the gas-phase dissociation BMe2(PH3) → BMe2 + PH3 was studied in PBE0-D3(BJ)//ωB97X-D3(BJ) (remark: not checked against measurements), where its dissociation energy at 0 K equals 1.07 eV.
an O vacancy in a stack of monoclinic HfO2(001) between Ti3AlC(001) electrodes (7.4 Å from the electrode's outer plane at interface 1, in the monoclinic HfO2, at a site bonded to 3 Hf, 7.5×10¹³ per cm²) was studied in LAK (remark: one site in one model; far spins add noise; not checked against measurements), where its defect formation energy at the electrode Fermi level, referenced to O2 molecules equals 6.75 eV, its reaction energy for O scavenging from this site by the electrode, interstitial incorporation in its interior (negative = exothermic) equals 2.90 eV, its scavenging energy for moving this site's O into an existing C vacancy in the electrode (negative = favourable) equals 1.59 eV and its energy change on moving this site's O atom to the closer interface (negative if energetically favorable) equals 1.20 eV.
Within r²SCAN-D4//PBE0-D3(BJ), the gas-phase reaction Ni(C2Me2)(CO)3 → Ni(CO)3 + butyne (C2Me2: 2-butyne, butyne: 2-butyne) (remark: this method missed its lab check) is found to have a reaction enthalpy for bond cleavage at 298 K of 75.8 kJ mol⁻¹.
An In atom (bonded to 5 O at 2.08 to 2.20 Å) in amorphous In-Ga-Zn oxide (In:Ga:Zn = 2:3:1) (defect-free, quenched sample 1) was studied in r²SCAN (remark: such values missed their lab check, which had only other elements; a learned potential made the glass), where its ¹¹⁵In nuclear quadrupole coupling constant (C_Q) equals 155 MHz and its quadrupole asymmetry parameter η equals 0.71.
the elementary step RhCl(CO)2* + * → RhCl(CO)* + CO* on Rh(211) was studied in r²SCAN+rVV10//rev-vdW-DF2 (remark: the same calculation in rev-vdW-DF2 missed its lab check; it probably has a faster way to split; the slab's lower magnetic state isn't used), where its ETS − EIS, with the adsorbed reactant as initial state equals 0.05 eV and its TS energy vs. gas-phase reactant equals -4.88 eV.
An In atom (neighbours O at 2.10, 2.12, 2.18, 2.24, 2.26 and 2.44 Å; nearest metal Ga at 3.06 Å; 4.8 Å from the defect) at an O vacancy holding one H (charge 0; as H on metal; the missing O was bonded to 1 In and 2 Ga; nearest metals In at 1.6 Å, Ga at 2.0 Å, Ga at 2.7 Å, Ga at 3.5 Å and In at 3.7 Å) in amorphous In-Ga-O with In:Ga = 1:1 was studied in r²SCAN (remark: not checked against measurements; a learned potential made the glass; this method's Ga and In couplings were 30 to 70% too small in two measured radicals; the isotropic part lacks core polarization; this form is never the stable one in HSE06), where its ¹¹⁵In hyperfine tensor average (Axx + Ayy + Azz)/3 equals 45.7 MHz, its weakest principal hyperfine coupling to the indium-115 nucleus equals 43.1 MHz, its ¹¹⁵In hyperfine interaction along the principal axis of second-strongest coupling equals 43.9 MHz and its ¹¹⁵In HFCC (largest-magnitude principal component) equals 50.3 MHz.
Within r²SCAN molecular dynamics, one impact of a neutral 15 eV He atom on bare W(100) surface (incident along the normal, on a line that passes 1.27 Å from W at the top and 1.01 Å from W 1.5 Å below the top, slab at 0 K, depths below the host's highest atom, negative above it) (remark: one trajectory, not a mean) is found to have a projectile depth at 0.5 fs of -3.27 Å, a projectile depth at 2.9 fs of -2.62 Å, a projectile depth at 5.3 fs of -1.97 Å, a projectile depth at 7.8 fs of -1.32 Å, a projectile depth at 10.4 fs of -0.68 Å and a projectile depth at 13.5 fs of -0.07 Å.
Within ωB97M-V//ωB97X-D3(BJ), GaH(NH2)⁻(g) → GaH⁻(g) + NH2(g) (remark: not checked against measurements) is found to have a D(0 K) of 3.28 eV.
Within r²SCAN-D4//PBE0-D3(BJ), the gas-phase reaction RuCp(SiH3)(CO)2 → Ru(SiH3)(CO)2 + Cp (remark: not checked against measurements) is found to have a reaction enthalpy for bond cleavage at 298 K of 443.2 kJ mol⁻¹.
gaseous Sc(NCO)3⁻ (doublet, anion of: tris(isocyanato)scandium) was studied in ωB97X-D3(BJ), where its Hirshfeld charge q(Sc) equals 0.52 e, its Hirshfeld charge on each isocyanato ligand equals -0.51 e, its Hirshfeld spin population on the Sc atom equals 0.92 and its Hirshfeld spin population on each isocyanato ligand equals 0.03.
An O atom (bonded to 1 In and 3 Zn; 3.18 Å from the defect) at an O vacancy holding one H (charge +1; as H on metal; the missing O was bonded to 1 In and 3 Zn; nearest metals Zn at 1.6 Å, Zn at 2.3 Å, In at 2.3 Å, Zn at 2.9 Å and Zn at 3.6 Å) in amorphous In-Zn-O with In:Zn = 1:2 was studied in LAK on r²SCAN geometries (remark: such values missed their lab check; a learned potential made the glass; includes a lasting rearrangement of the glass), where its ¹⁷O quadrupole coupling constant (C_Q) equals 2.07 MHz.
Within r²SCAN on r²SCAN+rVV10 geometries, a surface C atom (bonded to 3 H and Si; level with the surface's top heavy atom; one of 4 alike) of α-cristobalite SiO2(101) surface with 4.9 Si-CH3 groups per nm² is found to have a Bader atomic charge q(C) in the electronic ground state of -0.76 e and a final-state partial charge on C from Bader analysis, including the charge of the core hole of -1.42 e.
the reaction Al(CH3)3* → Al(CH3)2* + CH3* on Al/Ni-terminated NiAl(110) precovered with 7.5 Cl per nm² (0.94 nm² cell) was studied in rev-vdW-DF2, where its d(Al–C) at the transition state for the bond being cleaved equals 2.60 Å, its magnitude of the imaginary frequency at the transition state in the rigid-slab approximation equals 63 cm⁻¹, its net Bader charge on the adsorbate in the activated complex equals 0.44 e and its ZPVE correction to the forward barrier height equals 0.04 eV.
Within r²SCAN-D4//ωB97X-D3(BJ), gaseous ZnH2 (name: zinc dihydride) (remark: not checked against measurements) is found to have a vertical IP of 10.68 eV and an adiabatic ionization energy of 10.46 eV.
In_6 cluster on 1L-WSe2 (lowest form found, unreacted with the surface) was studied in r²SCAN+rVV10 (remark: this method missed its lab check; a larger cell may hold a lower, longer shape), where its adatom detachment energy (one atom, final state an isolated adatom) equals 1.40 eV.
the gas-phase dissociative electron attachment e⁻ + OsOCl → OsO⁻ + Cl was studied in B2GP-PLYP-D3(BJ)//ωB97X-D3(BJ) (remark: not checked against measurements), where its thermodynamic threshold energy at 0 K equals 2.66 eV.